According to HSE06 at r²SCAN's lattice, Ge on Y's site next to interstitial H in cubic Y2O3 (Ia-3) (charge +2, C1 symmetry, local vibrational mode: the 2nd highest of 3 found about its light atoms, a bend or wag of H across its bond to O) has a harm. freq. of 988 cm^-1.
At the PBEsol level, the band of the torsion of OH bonded to Si (one mode per cell) at the reacting site after the step Mg-O-H* + HfCl4 → Mg-O-HfCl3* + HCl (earlier: MgCp2 binds at O-H and loses Cp as CpH, then H2O replaces the grafted group's Cp with OH, releasing CpH) on α-cristobalite SiO2(101) with 4.9 single silanols per nm² (1.6 nm² cell) (remark: such values missed their lab check in r2SCAN+rVV10; the product may have lower forms; less sure, as it couples to atoms that were held) shows a harm. freq. of 481 cm^-1.